Calculated properties

Crystal	Space group	System	Functional	Remark	Result
monoclinic MgCo₂O₃	C2/m	-	DFT-r2SCAN	-	cell volume per atom 9 Å3/atom
triclinic C₆H₁₂N₂PdS₄	P-1	P = 1.5 GPa	r2SCAN+rVV10	doubtful	conduction-band effective mass 5.53 m_e
YNiLi	Pmma	-	DFT-r2SCAN	-	cell volume per atom 21 Å3/atom
Zr2MnRh	Cmmm	-	BEEF-vdW	-	density of states within about 0.2 eV of the Fermi energy 0.430 states/eV per atom
TaCo	Pm-3m	-	optB88-vdW	not the ground state	net magnetic moment μ 0.8 Bohr magnetons per atom
Fe4Co2PtNi3	Amm2	at 6 GPa	DFT-PBEsol	-	cell volume per atom 11 Å3/atom
VZrS2Se2	P-3m1	at 1 GPa	rev-vdW-DF2	-	calculated energy gap 0.0 eV
rhombohedral Cs₂Rb₂HgSb₂	R-3m	-1% equibiaxial strain in (0001)	GLLB-SC	-	calculated energy gap 2.4 eV
CS14	R-3m	-	PET-OMat-S+D3(BJ) (machine-learned potential)	without LO-TO splitting	highest phonon wavenumber at q = 0 (without LO–TO splitting) 1520 cm⁻¹
trigonal PbHgSSe	P3m1	-	DFT-PBEsol	without LO-TO splitting	highest phonon wavenumber at q = 0 (without LO–TO splitting) 199 cm⁻¹
ZrMnGe	P-62m	on the lattice of TaMnGe	mBEEF	-	density of states within about 0.2 eV of the Fermi energy 0.436 states/eV per atom; spin polarization around the Fermi energy 33.58 %; maximum local spin moment 2.947 μ_B
monoclinic C₈H₈I₄	P2₁/c	+2% [010] uniaxial strain	HSE06+D3(BJ)	-	conduction-band effective mass 1.70 m_e